We ran hybrid DFT (HSE06) on Au on Si's site next to N on Si's site in diamond cubic Si (Fd-3m) (charge +1, spin 1/2, about C1 symmetry, nucleus: Si with 4 Si at 2.35 to 2.36 Å, 3.76 Å from the atom with the most spin) (remark: the isotropic part lacks core polarization) and found that its ²⁹Si a_iso is -17.0 MHz and its ²⁹Si dipolar hyperfine coupling T (A∥ = a_iso + 2T) is -4.78 MHz.
We ran DD-PBE0 on HSE06 geometries on a hydrogen interstitial paired with silicon-site magnesium in 4H-carborundum (P63mc) (4H polytype, charge +1, spin 1, on the quasi-cubic site of Si, about Cs symmetry, nucleus: Si with 4 C at 1.87 to 1.89 Å, 1.87 Å from the atom with the most spin, mean of 2 alike) (remark: the isotropic part lacks core polarization) and found that its ²⁹Si a_iso is 10.1 MHz and its ²⁹Si dipolar hyperfine coupling T (A∥ = a_iso + 2T) is -0.77 MHz.